Computed values

Within rev-vdW-DF2 with spin-orbit coupling, 3-layer GaS in γ-type (AbbA BccB CaaC) stacking (bottom-up stacking notation, uppercase anions) (remark: not checked against measurements) is found to have a share of the conduction band minimum on layer 2 from the bottom of 41 % and a share of the conduction band minimum on layer 3 from the bottom of 28 %. a 3-layer stack of MoSi2N4 in AbBcBbA BcCaCcB CbBaBbC stacking (bottom-up stacking notation, uppercase anions) was studied in HSE06 on r2SCAN+rVV10 geometries (remark: not checked against measurements), where its share of the conduction band minimum on layer 2 from the bottom equals 50 % and its share of the conduction band minimum on layer 3 from the bottom equals 50 %. Within rev-vdW-DF2 with spin-orbit coupling, a WSe2(bottom)/MoSe2(middle)/WSe2(top) trilayer in AbA BaB AbA registry (site letters run upward, cations lowercase and anions uppercase, layers constrained to equal in-plane lattice constants) (remark: not checked against measurements) is found to have a share of the conduction band minimum on layer 2 from the bottom of 57 % and a share of the conduction band minimum on layer 3 from the bottom of 21 %. Within r2SCAN+rVV10, a stack of α-In2Se3 (fourfold side up), α-In2Se3 (fourfold side down) and α-In2Se3 (fourfold side down) (bottom to top) in AcBbA CbBaC AbBcA stacking (bottom-up stacking notation, uppercase anions) (remark: not checked against measurements; rough, as the gap is nearly or fully closed) is found to have a share of the conduction band minimum on layer 2 from the bottom of 52 % and a share of the conduction band minimum on layer 3 from the bottom of 5 %. a stack of α-In2Se3-type Ga2Se3 (fourfold side down), α-In2Se3-type Ga2Se3 (fourfold side up) and α-In2Se3-type Ga2Se3 (fourfold side down) (bottom to top) in AbBcA BcAaB AbBcA stacking (bottom-up stacking notation, uppercase anions) was studied in rev-vdW-DF2 with spin-orbit coupling (remark: not checked against measurements), where its share of the conduction band minimum on layer 2 from the bottom equals 42 % and its share of the conduction band minimum on layer 3 from the bottom equals 33 %. Within rev-vdW-DF2 with spin-orbit coupling, a 3-layer stack of WSi2N4 in AbBcBbA BcCaCcB CaAbAaC stacking (sites lettered from the bottom, anions in capitals) (remark: not checked against measurements) is found to have a share of the conduction band minimum on layer 2 from the bottom of 0.00 % and a share of the conduction band minimum on layer 3 from the bottom of 100 %. Within rev-vdW-DF2 with spin-orbit coupling, a stack of α-In2Se3-type In2S3 (fourfold side down), α-In2Se3-type In2S3 (fourfold side up) and α-In2Se3-type In2S3 (fourfold side down) (bottom to top) in AbBcA BaCcB CaAbC stacking (bottom-up stacking notation, uppercase anions) (remark: not checked against measurements) is found to have a share of the conduction band minimum on layer 2 from the bottom of 43 % and a share of the conduction band minimum on layer 3 from the bottom of 43 %. Within rev-vdW-DF2 with spin-orbit coupling, a stack of MoS2, MoS2 and WS2 (bottom to top) in AbA BcB CbC stacking (site letters run upward, cations lowercase and anions uppercase, layers constrained to equal in-plane lattice constants) (remark: not checked against measurements) is found to have a share of the conduction band minimum on layer 2 from the bottom of 44 % and a share of the conduction band minimum on layer 3 from the bottom of 6 %. 3-layer MoSe2 with AbA BcB CbC stacking (bottom-up stacking notation, uppercase anions) was studied in rev-vdW-DF2 with spin-orbit coupling (remark: not checked against measurements), where its share of the conduction band minimum on layer 2 from the bottom equals 46 % and its share of the conduction band minimum on layer 3 from the bottom equals 22 %. Within HSE06 on r2SCAN+rVV10 geometries, a 3-layer stack of InSe in AbbA BccB AbbA stacking (bottom-up stacking notation, uppercase anions) (remark: not checked against measurements) is found to have a share of the conduction band minimum on layer 2 from the bottom of 42 % and a share of the conduction band minimum on layer 3 from the bottom of 29 %. 3-layer GaSe in γ-type (AbbA BccB CaaC) stacking (bottom-up stacking notation, uppercase anions) was studied in rev-vdW-DF2 with spin-orbit coupling (remark: not checked against measurements), where its share of the conduction band minimum on layer 2 from the bottom equals 38 % and its share of the conduction band minimum on layer 3 from the bottom equals 30 %. Within rev-vdW-DF2 with spin-orbit coupling, a 3-layer stack of WS2 in AbA BcB AbA stacking (sites lettered from the bottom, anions in capitals) (remark: not checked against measurements) is found to have a share of the conduction band minimum on layer 2 from the bottom of 38 % and a share of the conduction band minimum on layer 3 from the bottom of 31 %. a 3-layer stack of BN in Ab Ca Ab stacking (sites lettered from the bottom, anions in capitals) was studied in rev-vdW-DF2 with spin-orbit coupling (remark: not checked against measurements), where its share of the conduction band minimum on layer 2 from the bottom equals 42 % and its share of the conduction band minimum on layer 3 from the bottom equals 29 %. the AbA/CaC/AcA polytype of 3-layer MoS2 (bottom-up stacking notation, uppercase anions) was studied in HSE06 on r2SCAN+rVV10 geometries (remark: not checked against measurements), where its share of the conduction band minimum on layer 2 from the bottom equals 100 % and its share of the conduction band minimum on layer 3 from the bottom equals 0.00 %.